{"compound": "rhombohedral Mg-Cu-Zn compound Mg4Cu2Zn(0001) surface", "space_group": "#166", "system": "21.1 Å film", "method": "N12", "surface energy [J/m²]": 1.0}
{"compound": "ZrS2I2", "space_group": "P-1", "method": "SevenNet-l3i5+D3(BJ) (machine-learned potential)", "energy of formation [eV per atom]": -1.2}
{"compound": "cubic Rb2ReI6 (rubidium rhenium iodide)", "space_group": "#225", "method": "HSE12", "remark": "not the ground state; doubtful", "hole mass (harmonic mean over directions) [m_e]": 0.866}
{"compound": "Po3Bi2", "space_group": "R-3m", "system": "sheet, 3 layers", "method": "HSEsol", "calculated band gap [eV]": 0.3}